First-principles data

Calculations on dissociation of adsorbed cyclo[CCCH2CHCHCHCH2CH] into cyclo[CCCH2CHCHCCH2CH]* and H* on Rh(111) with r2SCAN+rVV10//rev-vdW-DF2 (remark: the same calculation in rev-vdW-DF2 missed its lab check; the slab's lower magnetic state isn't used) yield an ETS − EIS, with the adsorbed reactant as initial state of 0.59 eV.

Calculations on an O atom (bonded to 2 In and 1 Ga; to 2 In, 1 Ga and 1 Zn without the defect; 3.93 Å from the defect) at interstitial H (charge -1; as a hydroxyl; nearest metals Ga at 2.3 Å, In at 2.4 Å, Ga at 2.4 Å, Ga at 2.6 Å and In at 3.0 Å) in non-crystalline InGaZnO4 with LAK on r2SCAN geometries (remark: such values missed their lab check; a learned potential made the glass; metals trap two of the electrons, and in HSE06 such forms are almost never as stable as charge +1; includes a lasting rearrangement of the glass) yield a ¹⁷O NMR quadrupolar coupling parameter C_Q of 4.45 MHz.

With r2SCAN+rVV10, we obtain for the etch step (*Ge)(*GeH)(*Si)Si(OH) + H2O(g) → (*Ge)(*GeH)Si(OH)2 + *SiH (H2O breaking the Si-Si back bond) on Si0.5Ge0.5(100) fully covered by OH–Si–Ge–H dimers, with the adsorbates on alternating sides of the row (at the Si that starts bonded to O at 1.66, Si at 2.36, Ge at 2.40 and Ge at 2.47 Å, whose 2.36 Å bond breaks, 1.22 nm² cell) (remark: one random arrangement of the alloy; so low a frequency is only rough) a lower-bound value of the transition structure's imaginary frequency of 193 1/cm.

With ωB97X-D3(BJ), we obtain for gaseous ZnCl2(OH2)⁺ (doublet, cation of: aquadichlorozinc) a zero-point vibrational energy of 0.731 eV, a lowest harmonic vibrational wavenumber of 62 1/cm and a highest vibrational frequency in the harmonic approximation of 3852 1/cm.